DFT results

LDA gives Sr2Rh2Fe (Immm) (remark: not the ground state) a net spin moment of 0.67 Bohr magnetons per atom.

PBEsol gives Mo₂CrN (P6₃/mmc) a net spin moment of 0.33 Bohr magnetons per atom.